First-principles data

crystal; system; method; remark; E_a [eV]; reverse barrier height with respect to the products in their adsorbed state [eV]; overall energy barrier including desorption (largest rise from any state to a later one) [eV]
OH-terminated anatase TiO₂(001) with 4.7 terminal OH groups per nm²; "reaction O-H* + (O)2Ti(OiPr)2* → (O)3Ti(OiPr)* + iPrOH (later ligand exchange; following O-H* + Ti(OiPr)4 → O-Ti(OiPr)3* + iPrOH and then O-H* + O-Ti(OiPr)3* → (O)2Ti(OiPr)2* + iPrOH; the grafted Ti is bonded to two O of the surface), 1.28 nm² simulation cell"; RPBE//r2SCAN+rVV10; "r2SCAN+rVV10 missed its lab check on barriers; may be largely strain"; 0.70; 0.01; 0.81